First-principles data

## one H2 molecule on free-standing graphene with a six-atom hole (one ring) whose 6 rim atoms each carry one H
r2SCAN+rVV10 results
zero-point correction to the energy relative to the free gas (at the transition state for passing through): 0.149 eV